Calculated properties

* Fe3B (space group P42/n, tetragonal): DFT-r2SCAN nearest neighbours (Fe–B) 2.12 Å
* Zn2Cu3Y (space group Cmmm, orthorhombic): DFT-r2SCAN nearest neighbours (Cu–Cu) 2.51 Å, nearest neighbours (Cu–Zn) 2.53 Å, nearest neighbours (Y–Cu) 2.92 Å
* PtCuZn6 (space group R-3m): DFT-r2SCAN nearest neighbours (Cu–Zn) 2.54 Å, nearest neighbours (Zn–Zn) 2.57 Å, nearest neighbours (Pt–Zn) 2.63 Å
* Ga2CuRh3Mg3 (space group P-62m, hexagonal): DFT-r2SCAN nearest neighbours (Mg–Cu) 2.49 Å, nearest neighbours (Mg–Ga) 2.61 Å, nearest neighbours (Rh–Ga) 2.67 Å